DFT results

r²SCAN predicts that O-substituted GaN (P63mc, N-site dopant fraction 6.25%, dopant concentration 2.7×10²¹ cm⁻³) (periodic array of neutral dopants, at the undoped r2SCAN lattice) (remark: the same calculation in HSE06 missed its lab check) has a change in the electron optical mass on including SOC (rigid bands of the undoped host filled with as many electrons) of 0.0 %. r²SCAN gives Ge (Fd-3m) with Al on 3.12% of the Ge sites (1.4×10²¹ cm⁻³) (periodic array of neutral dopants, at the undoped r2SCAN lattice, conduction band edge taken at L) (remark: the same calculation in HSE06 missed its lab check) a change in conductivity effective mass on including SOC (pristine host, rigid-band model, same hole density) of 9 %. r²SCAN predicts that SnO2:W (P42/mnm, 4.17% of the Sn sublattice, [W] = 1.1×10²¹ cm⁻³) (periodic array of neutral dopants, at the undoped r2SCAN lattice) (remark: the same calculation in HSE06 missed its lab check; dopant states pin the Fermi level, so the carrier count is an estimate) has a change in the electron optical mass on including SOC (rigid bands of the undoped host filled with as many electrons) of 0.0 %. r²SCAN gives Si (Fd-3m) doped with 0.781 at.% substitutional B (3.9×10²⁰ cm⁻³) (periodic array of neutral dopants, at the undoped r2SCAN lattice) (remark: the same calculation in HSE06 missed its lab check) a change in conductivity effective mass on including SOC (pristine host, rigid-band model, same hole density) of 3 %.